Computed values

Q: What does HSE06 hybrid DFT give for BaIrSnO6 in P312 (remark: not the ground state; without LO-TO splitting)?
A: The highest phonon wavenumber at q = 0 (without LO–TO splitting) is 731 1/cm.

Q: What does r²SCAN+D3(BJ)-ATM give for F6IK in R-3, no. 148?
A: The hole conductivity effective mass (directional harmonic mean) is 4.062 m0.